r2SCAN meta-GGA run on RbK2AgF4 (space group Cmcm) finished: conduction-band density-of-states effective mass = 0.66 m₀, Nc at 300 K = 1.3e+19 cm⁻³, ΔE to next CB = 0.42 eV, valence-band hole effective mass = 5.4 m₀, m*_DOS,h = 13 m₀, hole effective density of states (Nv) at 300 K = 1.2e+21 cm⁻³
r2SCAN meta-GGA run on W2Ni3Si (space group Amm2) finished: electronic density of states N(EF) with SO coupling = 0.68 per eV per atom, cohesive energy including spin-orbit coupling = 5.80 eV per atom
r2SCAN+rVV10 run on C₂₄H₂₄FeN₆O₂Se₂ (space group P1̄, No. 2) finished: average Bader charge of N = -1.37 e, average Bader charge of H = 0.11 e, average Bader charge of Fe = 1.52 e, average Bader charge of C = 0.27 e, average Bader charge of O = -1.21 e, average Bader charge of Se = 0.00 e
r2SCAN+U run on NaCaMnO₄ (space group Cmcm, No. 63) finished: minimum manganese–oxygen bond distance d_min = 1.66 Å, minimum sodium–oxygen bond distance d_min = 2.31 Å, minimum calcium–oxygen bond distance d_min = 2.32 Å